When a (11-20)-oriented KIrF₆ surface in No. 166 (d_slab = 11.4 Å) is calculated with DFT-HSE06, the magnetic moment is 0.2 Bohr magnetons per atom.
We ran DFT (LDA) on a (100)-oriented Sr₂MnO₃Cl surface in No. 129 (d_slab = 3.9 Å) and found that its magnetic moment is 0.6 Bohr magnetons per atom.
We ran DFT-r2SCAN on a (010) film of Pt5Ni (about 12 Å thick) and found that its magnetic moment is 0.3 Bohr magnetons per atom.
We ran GAM on a (101)-oriented CoAg₂Cu₂ surface in No. 139 (d_slab = 8.1 Å) and found that its magnetic moment is 0.4 Bohr magnetons per atom.
We ran DFT-PBEsol on Mn2Pd3AgAu5 in Cm and found that its magnetic moment is 0.8 Bohr magnetons per atom.
We ran DFT-r2SCAN on a (010) film of Fe5Ni (about 15 Å thick ({110} on the underlying cubic axes), with Mn for the outermost Fe) (remark: doubtful: the result may owe much to the strain of another method's geometry) and found that its magnetic moment is 2.5 Bohr magnetons per atom.
When the (110) surface of Ca4FeO5 in I4/m (10.4 Å film) is calculated with DFT-PBEsol, the magnetic moment is 0.4 Bohr magnetons per atom.
We ran r2SCAN+SOC on a (110)-oriented fluorite NpO₂ surface (d_slab = 3.8 Å) and found that its magnetic moment is 1.0 Bohr magnetons per atom.
We ran DFT-PBEsol on Ta₃Mo₂Fe in No. 123 and found that its magnetic moment is 0.1 Bohr magnetons per atom.
We ran DFT-r2SCAN on a (110)-oriented V₂FeGa surface in No. 40 (d_slab = 5.6 Å) (remark: doubtful) and found that its magnetic moment is 0.3 Bohr magnetons per atom.
We ran DFT-HSE06 on a (001)-oriented spinel MnO₂ surface (d_slab = 8.0 Å) (remark: not the ground state) and found that its magnetic moment is 1.0 Bohr magnetons per atom.
We ran DFT-r2SCAN on the (100) surface of CeNi2P2 in I4/mmm (7.8 Å film) and found that its magnetic moment is 0.1 Bohr magnetons per atom.
When a film, in (001) orientation, of Fe₃Pt₂ (slab thickness ca. 9 Å, Miller indices {100} referred to the underlying cubic lattice) is calculated with MVS, the magnetic moment is 2.0 Bohr magnetons per atom.
When a (100)-oriented Fe₄Pt₂Pd₃ surface in No. 12 (d_slab = 8.0 Å) is calculated with HLE17, the magnetic moment is 1.6 Bohr magnetons per atom.
When a (001)-oriented Ti₆CrGa₅ surface in No. 71 (d_slab = 6.0 Å) is calculated with DFT-r2SCAN (remark: doubtful), the magnetic moment is 0.2 Bohr magnetons per atom.
When a (10-10) film of Ta2Fe3Co (about 12 Å thick (on the ordered crystal's own axes), with Mo for the outermost Fe) is calculated with vdW-DF2, the magnetic moment is 0.5 Bohr magnetons per atom.